Calculated properties

We ran transition-state theory on rev-vdW-DF2//r²SCAN+rVV10 (no better than guessing on published processes) on the initial uptake of dichlorobis(cyclopentadienyl)hafnium after the inhibitor acetylacetone (enol) (100 Pa; a full layer wherever it stays) on bare W(110) versus amorphous Si3N4 with 4.3 NH2 and 4.3 NH per nm² (precursor at 10 Pa) (remark: this method missed its lab check on sticking probabilities; first steps on ideal surfaces, not a film's selectivity; one patch of a glass that a learned potential made; the limits are for a further step that takes 1 s or no time; the reference surface relaxed to a lower form; the slab has a lower form; this approach missed its lab check on selectivity; uptake on W(110) may be too high) and found that its lower limit of log10 of the uptake-rate ratio W(110)/Si3N4 at 150 °C is -12.3, its lower limit of log10 of the uptake-rate ratio W(110)/Si3N4 at 250 °C is -12.8, its lower limit of log10 of the uptake-rate ratio W(110)/Si3N4 at 350 °C is -12.8, its maximum log10 ratio of uptake rates, W(110) over Si3N4, at 150 °C (upper bound) is -0.1, its maximum log10 ratio of uptake rates, W(110) over Si3N4, at 250 °C (upper bound) is -0.4 and its maximum log10 ratio of uptake rates, W(110) over Si3N4, at 350 °C (upper bound) is -0.3.